According to ωB97X-D3(BJ), gaseous SeCl3⁻ (singlet, anion of: selenium trichloride) has a center-to-ligand d_min(Se–Cl) of 2.169 Å, a longest Se–Cl distance from the central atom to a ligand of 2.419 Å, a smallest angle subtended at selenium by two bonded chlorine atoms of 92 degrees and a largest chlorine–selenium–chlorine bond angle of 176 degrees.